Hf3NbC2N2 [R3m]; AM05; average DOS within approximately ±0.2 eV of the Fermi level: 0.283 states/eV per atom
Nb3Mn2Ag [P4/mmm]; DFT (r2SCAN) (remark: without LO-TO splitting); highest-frequency Γ mode without LO–TO splitting: 287 cm^-1
Sr2HgGe [Fm-3m]; DFT-PBEsol (remark: doubtful: two programs disagree under PBEsol); RI at 193 nm: 0.756
Y5Cu4Ga [P4/mmm], +1.2% uniaxial strain along [001]; PET-MAD-S 1.6 (machine-learned potential); strain energy per atom: 0.785 meV per atom; axial stress under uniaxial loading (tensile positive): 0.970 GPa
SrCd3Al2 [P6/mmm]; DFT-PBEsol; cell volume per atom: 22.8 Å³ per atom
Al5Sb3Se3 [Pmm2], +0.8% uniaxial strain along [010]; HLE17; hole effective mass (harmonic mean over directions): 0.328 m₀
AlGaV2O8 [Cm], on the lattice of AlGaNb2O8; DFT-PBEsol (remark: doubtful: two programs disagree under PBEsol); hole effective mass (harmonic mean over directions): 3.042 m₀
hexagonal Mn3Sn; BEEF-vdW; magnetic moment per atom: 2.34 μ_B/atom
TaV3Cu2 [C2/m]; DFT (r2SCAN); E_f: 0.06 eV per atom
TiNbZn4 [F-43m], -4.5% biaxial strain in the (001) plane, other dimensions held; DFT-PBEsol; average DOS within approximately ±0.2 eV of the Fermi level: 1.004 states/eV per atom; strain energy per atom: 72.63 meV per atom; direction-averaged in-plane stress σip (positive for tension): -19.44 GPa
yttrium oxyfluoride (YOF) [P6_3/mmc]; DFT-PBEsol; me*: 0.53 m₀
KAu2P [I-42d], +1.5% biaxial strain in the (001) plane; DFT (r2SCAN); cell volume per atom: 31.1 Å³ per atom
C2H8N4O3 [P2_1/c], at 0.5 GPa; optB86b-vdW (remark: doubtful); hole effective mass (harmonic mean over directions): 3.983 m₀
YCuTe2 [C2/m]; PET-OMAD-S (machine-learned potential); lowest zone-centre optic mode frequency (negative when imaginary): 47.55 cm^-1
ZrSn2S6 [P-31c]; EV93; me*: 0.58 m₀
Sr2FeTaO6 [P4/mmm], +3% biaxial strain in the (001) plane, other dimensions held; vdW-DF-cx; magnetic moment per atom: 0.39 μ_B/atom